{"compound": "Ti_Al in RuAl(110) (Al/Ru-terminated, site depth 2.1 Å)", "method": "rev-vdW-DF2", "vertical offset of Ti above the highest atoms of the clean substrate [Å]": -2.08, "Ti displacement from the ideal lattice site [Å]": 0.04, "shortest Ti–Ru distance [Å]": 2.59, "shortest Ti–Al distance [Å]": 2.97, "AIM atomic charge q_Ti [e]": 1.32, "maximum host-atom displacement [Å]": 0.05}
{"compound": "non-crystalline Ga-Zn oxide of metal composition Ga:Zn = 5:1", "system": "Ga atom (bonded to 4 O at 1.80 to 1.89 Å) (the lower in coupling of 2 such), non-defective cell, melt-quench realization 2", "method": "r2SCAN", "remark": "such values missed their lab check; a learned potential made the glass", "NQCC C_Q for Ga-71 [MHz]": -16.9, "asymmetry parameter η of the electric field gradient tensor": 0.80}
{"compound": "product complex of the gas-phase ligand exchange Rh(acac)(cod) + Zn(C2H5)2 → Rh(C2H5)(cod) + Zn(C2H5)(acac)", "system": "singlet; acac: acetylacetonate, cod: 1,5-cyclooctadiene", "method": "ωB97X-D3(BJ)", "Rh-H Mayer bond order (extra bond between the reactants)": 0.12, "overall charge on the first reactant's atoms by Hirshfeld (stockholder) partitioning [e]": -0.11}
{"compound": "amorphous In2O3", "system": "In atom (bonded to 5 O; to 6 O without the defect; 3.44 Å from the defect) at interstitial H (charge +1; as a hydroxyl; nearest metals In at 2.4 Å, In at 2.4 Å, In at 2.8 Å, In at 2.9 Å and In at 3.3 Å)", "method": "r2SCAN", "remark": "such values missed their lab check, which had only other elements; a learned potential made the glass", "QCC C_Q for In-115 [MHz]": 362, "asymmetry parameter η of the electric field gradient tensor": 0.80}